DFT results

Task: estimate the RPBE//rev-vdW-DF2 result for the splitting of adsorbed SiHCl3 into adsorbed SiHCl2 and one chlorine adatom on Si-terminated Mo3Si(110) with silicon predeposited at an areal density of 8.9 atoms/nm² (1.35 nm² cell) (remark: not checked against measurements).
Answer: reaction energy (each species adsorbed separately) -0.82 eV

Task: estimate the r²SCAN result for an As dangling bond (backed by one As, one Ga and one In) with O in place of the As near the interface of Al2O3 on As-terminated In0.5Ga0.5As(001) (1.3 Å into the In0.5Ga0.5As from interface 2, the lower As-terminated (001) face of In0.5Ga0.5As against Al2O3) (remark: one site in one model; one charge is only metastable; the defect moves or rebonds away from this site; the same calculation in HSE06 missed its lab check).
Answer: transition level above valence band of In0.5Ga0.5As (+2/0) -0.81 eV, transition level above valence band of In0.5Ga0.5As (0/-1) -0.06 eV and transition level above valence band of In0.5Ga0.5As (-1/-2) 0.34 eV

Q: What does r2SCAN+rVV10 give for a single Ta adatom at a B step (with a triangular microfacet) of Rh(111) (remark: this method missed its lab check on barriers; the adatom is metastable, as it's lower once it enters or rearranges the surface; it may sink or react before it hops; the slab's magnetism may be an artefact)?
A: The hopping barrier on the upper terrace is 0.426 eV, the hopping barrier along the step's foot is 0.499 eV, the barrier for descending the step by a hop, from its upper edge is 0.890 eV, the Ehrlich-Schwoebel barrier by a hop (descent saddle less terrace saddle) is 1.064 eV, the barrier for descending the step by exchange, from its upper edge is 0.038 eV and the Ehrlich-Schwoebel barrier by exchange (descent saddle less terrace saddle) is 0.212 eV.

Task: estimate the PBEsol on HSE06 geometries result for a defect pair of Cl replacing O and N replacing O in monoclinic zirconium dioxide (charge +1, spin 1/2, on the O site with 3 Zr at a mean 2.09 Å and the O site with 3 Zr at a mean 2.09 Å, about C1 symmetry, nucleus: Zr with 5 O at 2.04 to 2.24 Å, 1 N at 2.16 Å and 1 Cl at 2.63 Å, 2.16 Å from the atom with the most spin) (remark: this charge is never the stable one).
Answer: net spin on the atom (in its Voronoi cell) -0.005 electrons